Computed values

SnHfS4 (P-3m1) was studied in PBE+D3(BJ), where its D_calc equals 5.344 g/cm³, its average nearest-neighbor distance equals 2.558 angstrom, its lattice parameter a equals 3.631 angstrom, its length of lattice vector c equals 11.58 angstrom and its mean Hf-site bond distance (CN = 6) equals 2.543 angstrom.

Within PBE+D3(BJ), GeSSe (P3m1) is found to have a D_calc of 4.878 g/cm³, an average nearest-neighbor distance of 2.490 angstrom, a lattice parameter a of 3.501 angstrom, a length of lattice vector c of 17.67 angstrom and a mean Ge-site bond distance (CN = 6) of 2.495 angstrom. As measured, GeSSe (β) has a density of 3.6 g/cm³ (after shock compression).

bismuth arsenide (P63mc) was studied in DFT (PBEsol), where its D_calc equals 7.027 g/cm³, its average nearest-neighbor distance equals 2.787 angstrom, its lattice parameter a equals 4.979 angstrom, its length of lattice vector c equals 6.250 angstrom and its shortest Bi–X distance (X any atom) equals 2.787 angstrom.

Sc3Al2N5 (R-3m) was studied in DFT (PBEsol), where its D_calc equals 4.278 g/cm³, its average nearest-neighbor distance equals 2.146 angstrom, its lattice parameter a equals 3.053 angstrom, its length of lattice vector c equals 37.34 angstrom and its mean Al-site bond distance (CN = 6) equals 2.100 angstrom.

Within r2SCAN meta-GGA, FeTa4Te4Se4 (F-43m) (remark: not the ground state) is found to have a D_calc of 8.156 g/cm³, an average nearest-neighbor distance of 2.549 angstrom, a lattice parameter a of 10.94 angstrom and a mean Fe-site bond distance (CN = 4) of 2.554 angstrom.

Within DFT (PBEsol), BaC2 (P6/mmm) is found to have a D_calc of 7.294 g/cm³, an average nearest-neighbor distance of 2.129 angstrom, a lattice parameter a of 2.994 angstrom, a length of lattice vector c of 4.731 angstrom and a mean C-site bond distance (CN = 3) of 1.729 angstrom. In the lab, BaC2 (I4/mmm) shows a density of 3.9 g/cm³ (X-ray density).

ZnCdO2 (Pmc21) (ordered Pm structure with 67% unlike-atom pairs) was studied in DFT (PBEsol), where its D_calc equals 6.266 g/cm³ and its average nearest-neighbor distance equals 2.025 angstrom.

GaScN2 (P2/m) was studied in DFT (PBEsol), where its D_calc equals 5.693 g/cm³, its average nearest-neighbor distance equals 2.113 angstrom, its lattice parameter a equals 5.349 angstrom, its lattice parameter b equals 3.098 angstrom, its length of lattice vector c equals 10.19 angstrom and its lattice parameter β (conventional cell) equals 99.59 deg.